SiH2I2 adsorbed at 4.0 N(CH3)2 nm⁻² precoverage on the Si-terminated tetragonal WSi2(112) surface, cell cross-section 1.24 nm^2 by rev-vdW-DF2 → I–Si bond distance in the adsorbate 2.45 Å, Si–H bond distance in the adsorbate 1.49 Å